| Compound | Space group | System | Functional | Remark | Result |
|---|---|---|---|---|---|
| HZO | Pc | Ti–Mg defect pair (Ti<sub>Hf</sub>–Mg<sub>Hf</sub>), polar orthorhombic phase, Hf and Zr in alternate (001) planes, charge -2, atom: O with 1 Ti at 1.80 Å, 1 Zr at 2.21 Å and 1 Mg at 2.30 Å, 1.8 Å from the defect | HSE06 ΔSCF on r²SCAN geometries | such values missed their lab check | core-level O 1s binding-energy shift (relative to the same site in the perfect crystal) -0.42 eV; core-level O 1s binding-energy shift (relative to the mean over O's sites in the perfect crystal) -0.67 eV |
| reduced-density amorphous InGaZnO<sub>4</sub> (ρ = 5.53 g cm⁻³) | - | O atom (neighbours Ga at 1.89 Å (which has 4 O), Zn at 1.93 Å (4 O), Zn at 1.96 Å (4 O); 2.8 Å from the defect) at an O vacancy holding one H (charge -1; as H on metal; the missing O was bonded to 1 Ga and 2 Zn; nearest metals Zn at 1.2 Å, Zn at 1.8 Å, Ga at 1.9 Å, Zn at 3.3 Å and Ga at 3.8 Å) | LAK ΔSCF on r²SCAN geometries | not checked against measurements; a learned potential made the glass; it may ionize in a larger cell; metals trap two of the electrons, and in HSE06 such forms are almost never as stable as charge +1; without the cell's charged background, about 0.2 eV higher per unit of positive charge | core-level O 1s binding-energy shift (relative to its element's mean in the defect-free film) -0.32 eV |
| amorphous Al<sub>2</sub>O<sub>3</sub> layer on beta-Ga<sub>2</sub>O<sub>3</sub>(-201) | - | O atom (bonded to 3 Al at 1.77 to 1.82 Å; 2.3 Å from the defect's centre; 2.8 Å into the amorphous Al2O3 from the interface) at an O vacancy (charge +1; spin moment 1 μB; 4.4 Å into the amorphous Al2O3 from the interface) in a stack | HSE06 ΔSCF | atoms' shifts narrowly missed their lab check; one small model of the interface; the glass has partly ordered; the mean of any spin-split line | core-level O 1s binding-energy shift (relative to the same atom without the defect) 0.91 eV |
| monoclinic zirconium dioxide | - | Ti–Hf defect pair (Ti<sub>Zr</sub>–Hf<sub>Zr</sub>), charge 0, atom: O with 2 Zr at 2.13 Å, 1 Hf at 2.20 Å and 1 Ti at 2.34 Å, 2.2 Å from the defect | PBEsol ΔSCF on r²SCAN geometries | such values missed their lab check | core-level O 1s binding-energy shift (relative to the same site in the perfect crystal) -0.21 eV; core-level O 1s binding-energy shift (relative to the mean over O's sites in the perfect crystal) 0.02 eV |
| a-InGaZnO (In:Ga:Zn = 3:1:1) | - | O atom (of a hydroxyl; neighbours Zn at 2.00 Å (which has 4 O), In at 2.24 Å (5 O), In at 2.52 Å (5 O); H at 0.992 Å; 0.99 Å from the defect) at an O vacancy holding two H (charge +2; as one H on metal and a hydroxyl; the missing O was bonded to 3 In and 1 Zn; nearest metals In at 2.1 Å, In at 2.2 Å, Zn at 2.7 Å, In at 2.7 Å and Zn at 2.9 Å) | LAK ΔSCF on r²SCAN geometries | a learned potential made the glass; without the cell's charged background, about 0.2 eV higher per unit of positive charge | core-level O 1s binding-energy shift (relative to its element's mean in the defect-free film) 1.41 eV |
| monoclinic HfO2(001) on amorphous SiO2 | - | O atom (bonded to 2 Si at 1.61 Å with an angle of 158°; 2.6 Å from the defect's centre; 2.7 Å into the amorphous SiO2 from the interface) at interstitial H (charge -1; 3.1 Å into the amorphous SiO2 from the interface) in a stack | HSE06 ΔSCF | atoms' shifts narrowly missed their lab check; one small model of the interface | core-level O 1s binding-energy shift (relative to the same atom without the defect) -0.25 eV |
| amorphous oxide of Ga and Zn in the atomic ratio 1:1 | - | O atom (neighbours Ga at 1.83 Å (which has 4 O), Zn at 1.94 Å (4 O), Zn at 2.01 Å (5 O); 1.5 Å from the defect) at an O vacancy (charge +2; the missing O was bonded to 4 Zn; nearest metals Zn at 1.8 Å, Zn at 2.1 Å, Zn at 2.4 Å, Zn at 2.5 Å and Ga at 3.0 Å) | LAK ΔSCF on r²SCAN geometries | not checked against measurements; a learned potential made the glass; without the cell's charged background, about 0.2 eV higher per unit of positive charge | core-level O 1s binding-energy shift (relative to its element's mean in the defect-free film) -0.13 eV |
| Al<sub>2</sub>O<sub>3</sub>/Ge(001) stack | - | O atom (bonded to 4 Al at 1.79 to 2.08 Å; 2.5 Å from the defect's centre; 2.9 Å into the amorphous Al2O3 from the interface) at an O vacancy (charge +2; 3.5 Å into the amorphous Al2O3 from the interface) in a stack | HSE06 ΔSCF | atoms' shifts narrowly missed their lab check; one small model of the interface; includes a wider rearrangement of the stack | core-level O 1s binding-energy shift (relative to the mean line inside the amorphous Al2O3 without the defect) 1.39 eV |
| GeO2 on Ge(001) | - | O atom (bonded to 2 Ge at 1.75 to 1.87 Å with an angle of 106°; 2.2 Å from the defect's centre; 2.0 Å into the amorphous GeO2 from the interface) at interstitial H (charge -1; 0.1 Å into the amorphous GeO2 from the interface) in a stack | HSE06 ΔSCF | atoms' shifts narrowly missed their lab check; one small model of the interface; includes a wider rearrangement of the stack; atoms move off their sites | core-level O 1s binding-energy shift (relative to the mean line inside the amorphous GeO2 without the defect) -1.82 eV |
| amorphous In-Ga-Zn oxide (In:Ga:Zn = 1:4:1) | - | O atom (of those within 4 Å) whose 1s level changes most at an O vacancy (charge 0) | r²SCAN ΔSCF | not checked against measurements; a learned potential made the glass; some sites may ionize in a larger cell; some sites include a lasting rearrangement of the glass | core-level O 1s binding-energy shift (relative to its element's mean in the defect-free film, mean over the 3 sites where it's bonded to 1 In, 1 Ga and 1 Zn) -0.65 eV |
| SiO<sub>2</sub>/Si(110) stack | - | O atom (bonded to 2 Si at 1.64 to 1.67 Å with an angle of 141°; 2.6 Å from the defect's centre; 0.4 Å into the Si from the interface) at a Si vacancy (charge -1; spin moment 1 μB; 2.9 Å into the Si from the interface) in a stack | r²SCAN ΔSCF on HSE06 geometries | atoms' shifts narrowly missed their lab check; one small model of the interface; the mean of any spin-split line | core-level O 1s binding-energy shift (relative to the same atom without the defect) -0.27 eV |
| SiO<sub>2</sub>-covered 4H-SiC(11-20) | - | O atom (bonded to 3 Si at 1.84 to 1.86 Å; 0.3 Å from the defect's centre; 2.5 Å into the 4H-SiC from the interface) at a C vacancy (charge +2; 2.2 Å into the 4H-SiC from the interface) in a stack | r²SCAN ΔSCF on HSE06 geometries | atoms' shifts narrowly missed their lab check; one small model of the interface; atoms move off their sites | core-level O 1s binding-energy shift (relative to the same atom without the defect) 2.31 eV |
| amorphous oxide of In and Ga in the atomic ratio 2:1 | - | O atom (of a hydroxyl; neighbours In at 2.09 Å (which has 5 O), In at 2.14 Å (6 O), In at 2.55 Å (6 O); H at 0.992 Å; 0.99 Å from the defect) at interstitial H (charge +1; as a hydroxyl; nearest metals In at 2.5 Å, In at 2.5 Å, In at 2.8 Å, In at 3.0 Å and In at 3.1 Å) | LAK ΔSCF on r²SCAN geometries | a learned potential made the glass; without the cell's charged background, about 0.2 eV higher per unit of positive charge | core-level O 1s binding-energy shift (relative to its element's mean in the defect-free film) 1.69 eV |
| a-InGaZnO (In:Ga:Zn = 1:1:2) | - | O atom (neighbours Zn at 1.90 Å (which has 4 O), Zn at 2.04 Å (4 O), In at 2.14 Å (5 O), In at 2.39 Å (6 O)), pristine structure from quench run 8 | HSE06 ΔSCF on r²SCAN geometries | not checked against measurements; a learned potential made the glass | core-level O 1s binding-energy shift (relative to its element's mean in the defect-free film) -0.04 eV |
| magnesia | Fm-3m | Sc–Na defect pair (Sc<sub>Mg</sub>–Na<sub>Mg</sub>), charge 0, atom: O with 4 Mg at 2.03 to 2.14 Å, 1 Sc at 2.08 Å and 1 Na at 2.24 Å, 2.1 Å from the defect | PBEsol ΔSCF on r²SCAN geometries | such values missed their lab check | core-level O 1s binding-energy shift (relative to the perfect crystal) -0.05 eV |
| HfSiO<sub>4</sub>/Si(001) stack | - | O atom (bonded to 1 Si at 1.62 Å and 1 Hf at 1.94 Å with an angle of 178°; 2.1 Å from the defect's centre; 0.5 Å into the amorphous HfSiO4 from the interface) at an O vacancy (charge 0; 0.4 Å into the amorphous HfSiO4 from the interface) in a stack | HSE06 ΔSCF | atoms' shifts narrowly missed their lab check; one small model of the interface | core-level O 1s binding-energy shift (relative to the same atom without the defect) -0.51 eV |
| clean Mo(110) surface | - | O atom (bonded to C and Si) of intact adsorbed SiPh(OMe)3, adsorbate coverage of 0.65 per nm² | RPBE ΔSCF on r²SCAN+rVV10 geometries | not checked against measurements; the hole is probably overscreened in this small cell; a charge-transfer final state, so the main line may lie higher | core-level O 1s binding-energy shift (relative to O bonded to C and Si in gaseous SiPh(OMe)3, after adding the adsorbate-free surface's work function) -0.14 eV |
| SiO2 on Si0.75Ge0.25(110) strained to Si | - | O atom (bonded to 2 Si at 1.60 to 1.67 Å with an angle of 140°; 3.3 Å from the defect's centre; 0.4 Å into the amorphous SiO2 from the interface) at a Si dangling bond (backed by three Si, a centre of the Pb family) (charge -1; 0.6 Å into the Si0.75Ge0.25 from the interface) in a stack | r²SCAN ΔSCF on HSE06 geometries | atoms' shifts narrowly missed their lab check; one small model of the interface | core-level O 1s binding-energy shift (relative to the same atom without the defect) -0.53 eV |
| Si(001)/SiO<sub>2</sub>/ZrO<sub>2</sub> stack | - | O atom (bonded to 2 Si at 1.64 to 1.67 Å with an angle of 141°; 3.4 Å from the defect's centre; 1.0 Å into the amorphous SiO2 from the Si/SiO2 interface at the channel's upper face) at a Si dangling bond (backed by three Si) (charge 0; spin moment 1 μB; 0.6 Å into the Si from the Si/SiO2 interface at the channel's upper face) in a stack | HSE06 ΔSCF | atoms' shifts narrowly missed their lab check; one small model of the interface; the mean of any spin-split line | core-level O 1s binding-energy shift (relative to the same atom without the defect) -0.01 eV |
| amorphous oxide of Ga and Zn in the atomic ratio 1:5 | - | O atom (neighbours Zn at 1.95 Å (which has 4 O), Zn at 1.97 Å (4 O), Zn at 1.99 Å (4 O), Zn at 2.01 Å (4 O); 2.16 Å from the defect) at an O vacancy (charge +2; the missing O was bonded to 4 Zn; nearest metals Zn at 2.1 Å, Zn at 2.4 Å, Zn at 2.5 Å, Zn at 2.5 Å and Zn at 3.0 Å) | HSE06 ΔSCF on r²SCAN geometries | not checked against measurements; a learned potential made the glass; without the cell's charged background, about 0.2 eV higher per unit of positive charge | core-level O 1s binding-energy shift (relative to its element's mean in the defect-free film) 0.34 eV |
| a-InGaZnO (In:Ga:Zn = 4:1:1) | - | O atom (neighbours Zn at 1.95 Å (which has 4 O), Zn at 1.99 Å (4 O), In at 2.07 Å (5 O), In at 2.20 Å (6 O)), pristine structure from quench run 6 | r²SCAN ΔSCF | not checked against measurements; a learned potential made the glass | core-level O 1s binding-energy shift (relative to its element's mean in the defect-free film) 0.27 eV |
| amorphous Ta<sub>2</sub>O<sub>5</sub> with 4.7 OH groups/nm² | - | O atom (bonded to C, and to Ta of the surface) of intact adsorbed acetic acid, adsorbate coverage of 0.79 per nm² | PBEsol ΔSCF on r²SCAN+rVV10 geometries | not checked against measurements; one small patch, and a learned potential made the glass; the surface is metastable, as it has a lower form; at best metastable, as a reacted form is lower | core-level O 1s binding-energy shift (relative to O bonded to C in gaseous AcOH) -0.87 eV |
| amorphous SiO2 on amorphous InGaZnO4 | - | O atom (bonded to 1 H at 1.00 Å, 1 Ga at 1.86 Å and 2 Zn at 2.13 to 2.28 Å; bonded to the added H; 6.8 Å into the amorphous InGaZnO4 from the interface) at W on Ga's site with added H (charge +4; 6.8 Å into the amorphous InGaZnO4 from the interface) in a stack | PBEsol ΔSCF on HSE06 geometries | atoms' shifts narrowly missed their lab check; one small model of the interface; includes a wider rearrangement of the stack; an unsure alignment | core-level O 1s binding-energy shift (relative to the same atom without the defect) 2.23 eV; initial-state part of the O 1s shift (relative to the same atom without the defect) 1.68 eV; final-state (screening) part of the O 1s shift (relative to the same atom without the defect) 0.55 eV |
| amorphous oxide of In and Ga in the atomic ratio 1:1 | - | O atom (neighbours In at 2.06 Å (which has 5 O), In at 2.06 Å (5 O), In at 2.11 Å (6 O); 2.77 Å from the defect) at an O vacancy (charge 0; the missing O was bonded to 3 In and 1 Ga; nearest metals Ga at 1.5 Å, In at 2.0 Å, In at 2.4 Å, In at 2.5 Å and Ga at 3.5 Å) | r²SCAN ΔSCF | not checked against measurements; a learned potential made the glass | core-level O 1s binding-energy shift (relative to its element's mean in the defect-free film) -0.29 eV |
| a-HfO<sub>2</sub>/a-In<sub>3</sub>GaZn<sub>2</sub>O<sub>8</sub> stack | - | O atom (bonded to 2 Hf at 1.97 to 2.04 Å and 1 Zn at 2.08 Å; 2.5 Å from the defect's centre; 1.6 Å into the amorphous HfO2 from the interface) at interstitial O (charge -2; 0.7 Å into the amorphous HfO2 from the interface) in a stack | HSE06 ΔSCF | atoms' shifts narrowly missed their lab check; one small model of the interface; includes a wider rearrangement of the stack | core-level O 1s binding-energy shift (relative to the same atom without the defect) -0.45 eV |
| amorphous In-Ga-Zn oxide (In:Ga:Zn = 10:1:1) | - | O atom (neighbours Ga at 1.88 Å (which has 4 O), In at 2.05 Å (5 O), In at 2.14 Å (3 O); 2.66 Å from the defect) at an O vacancy with one H 2.3 Å away (charge -1; as H on metal; the missing O was bonded to 3 In; the metals nearest to the vacant site are In at 1.5 Å, In at 1.9 Å, In at 2.3 Å, In at 3.1 Å and In at 3.5 Å) | r²SCAN ΔSCF | not checked against measurements; a learned potential made the glass; it may ionize in a larger cell; metals trap two of the electrons, and in HSE06 such forms are almost never as stable as charge +1; without the cell's charged background, about 0.2 eV higher per unit of positive charge | core-level O 1s binding-energy shift (relative to its element's mean in the defect-free film) 0.56 eV |
| m-HfO<sub>2</sub>(010) between two W(110) contacts (5.6 extra O/nm²) | - | O atom (bonded to 2 Hf at 1.95 to 1.99 Å and 1 W at 2.15 Å; 2.0 Å from the defect's centre; 2.2 Å into the monoclinic HfO2(010) from the electrode's outer plane) at an O vacancy (3.9 Å into the monoclinic HfO2(010) from the electrode's outer plane) in a stack | LAK ΔSCF on r²SCAN geometries | atoms' shifts narrowly missed their lab check; one small model of the interface; includes a wider rearrangement of the stack | core-level O 1s binding-energy shift (relative to the same atom without the defect) 0.20 eV |
| amorphous Ga-Zn oxide (Ga:Zn = 5:1) | - | O atom (neighbours Ga at 1.82 Å (which has 4 O), Ga at 1.84 Å (3 O), Ga at 1.88 Å (5 O); 2.59 Å from the defect) at an O vacancy holding two H (charge 0; as two H on metals; the missing O was bonded to 3 Ga; nearest metals Ga at 1.7 Å, Ga at 1.9 Å, Ga at 2.3 Å, Ga at 3.3 Å and Ga at 3.4 Å) | HSE06 ΔSCF on r²SCAN geometries | not checked against measurements; a learned potential made the glass | core-level O 1s binding-energy shift (relative to its element's mean in the defect-free film) 0.05 eV |
| F–Si(100)(2×1) with one Si–F bond per dimer atom | - | O atom (in C5H2F6O2; bonded to H and C; donating an H bond to O) of reacted hexafluoroacetylacetone (enol) (inserted into a surface Si-Si bond), adsorbate coverage of 0.85 per nm² | r²SCAN ΔSCF on r²SCAN+rVV10 geometries | not checked against measurements; other products may be lower | core-level O 1s binding-energy shift (relative to O bonded to H and C in gaseous Hhfac) -1.16 eV; initial-state part of the O 1s shift (relative to O bonded to H and C in gaseous Hhfac) -0.04 eV; final-state (screening) part of the O 1s shift (relative to O bonded to H and C in gaseous Hhfac) -1.12 eV |
| bare β-Si3N4(0001) | - | O atom (in CO; bonded to C) of reacted Mo(CO)6 (split into C5MoO5 (on N and Si) and CO (on N and Si)), coverage 0.67 per nm² | PBEsol ΔSCF on r²SCAN+rVV10 geometries | not checked against measurements; the surface is metastable, as it has a lower form; other products may be lower; less sure, as electrons probably drifted into a level that the hole pulls down | core-level O 1s binding-energy shift (relative to O bonded to C in gaseous hexacarbonylmolybdenum) -3.09 eV |
| rhombohedral LAO | R-3c | N–Hf defect pair (N<sub>O</sub>–Hf<sub>Al</sub>), charge 0, atom: O with 1 Al at 1.84 Å, 1 Hf at 2.04 Å and 4 La at 2.47 to 3.05 Å, 2.0 Å from the defect | r²SCAN ΔSCF | such values missed their lab check | core-level O 1s binding-energy shift (relative to the perfect crystal) 0.17 eV; initial-state part of the O 1s shift (relative to the perfect crystal) 0.27 eV; final-state (screening) part of the O 1s shift (relative to the perfect crystal) -0.10 eV |
| In-terminated InP(001) capped with Al<sub>2</sub>O<sub>3</sub> | - | O atom (bonded to 1 P at 1.54 Å and 1 Al at 1.79 Å with an angle of 119°; bonded to the added P; 0.7 Å into the amorphous Al2O3 from the interface) at P on In's site (charge +2; 0.4 Å into the InP from the interface) in a stack | HSE06 ΔSCF | atoms' shifts narrowly missed their lab check; one small model of the interface; includes a wider rearrangement of the stack; atoms move off their sites | core-level O 1s binding-energy shift (relative to the mean line inside the amorphous Al2O3 without the defect) 1.78 eV |